DFT results

MS-PBEl predicts that Pd₂Se₃ in R3̄, no. 148 has a volume of 21.1 Å³ per atom. HISS predicts that PbH₃BrClF in Pnma, no. 62 has a theoretical minimum direct energy gap of 4.730 eV and a harmonic average of the effective mass of holes over crystal directions of 2.292 m0. DFT-r2SCAN predicts that ZnCa₄S₅ in R3̄m, no. 166 has a theoretical density of 2.958 g/cc, a mean distance to the closest neighbouring atom of 2.771 angstrom, a lattice parameter along the a axis of 3.948 angstrom, a lattice parameter c of 48.17 angstrom and an average of the 6 shortest interatomic distances from the S site of 2.790 angstrom. PET-MAD-S 1.6 (machine-learned potential) predicts that orthorhombic BeSiN₂ (-1% biaxial strain in the (010) plane) has a strain energy per atom of 3.068 meV atom⁻¹ and an average in-plane stress (σ_xx + σ_yy)/2 (tensile > 0) of -5.857 GPa. PET-OMat-S (machine-learned potential) predicts that InV₂Ge in P4/mmm, no. 123 has a volume of 16.3 Å³ per atom. N12-SX predicts that CrBrI2 in Amm2 (remark: not the ground state) has a theoretical E_g of 1.98 eV. DFT-PBEsol predicts that PbSrTeO₆ in P312, no. 149 has a Debye temperature from elastic constants of 334.5 K. PET-MAD-S 1.6 (machine-learned potential) predicts that SrAg4 in I4/mmm has a volume of 23.0 Å³ per atom. DFT-HSE06 gives CeSi₂ in I4₁/amd, no. 141 a volume of 19.1 Å³ per atom. DFT-PBEsol predicts that Ag2GeS3 in Cc (-1.5% biaxial strain in the (001) plane) has a strain energy per atom of 3.078 meV atom⁻¹ and an average in-plane stress (σ_xx + σ_yy)/2 (tensile > 0) of -1.392 GPa. DFT-PBEsol predicts that Sr2MoO5 in I4mm (on the lattice of Ba2MoO5) (remark: doubtful) has an effective mass of electrons of 7.59 m0. revTPSS predicts that TiSiO₄ in I4₁/a, no. 88 (+4.5% uniaxial strain along [110]) has a theoretical minimum direct energy gap of 2.455 eV. PET-MAD-S 1.6 (machine-learned potential) gives InZn₂La₄ in R3̄m, no. 166 an elastic constant C11 of 41.25 GPa, an elastic constant C12 of 40.79 GPa, an elastic constant C13 of 18.22 GPa, an elastic constant C33 of 81.68 GPa and an elastic constant C44 of 16.64 GPa. HSE06+D3(BJ) predicts that C₁₀H₁₀Cl₄N₂Pt in C2/m, no. 12 (remark: doubtful) has a harmonic average of the effective mass of holes over crystal directions of 5.034 m0. DFT-PBEsol predicts that UReB3 in P63/mmc (+3.6% biaxial strain in the (0001) plane, other dimensions held) (remark: without LO-TO splitting) has a highest Γ-point phonon frequency of 849 cm⁻¹. r2SCAN+rVV10 gives FeCo3Ni in P21/m a magnetic moment per atom of 1.81 μB/atom.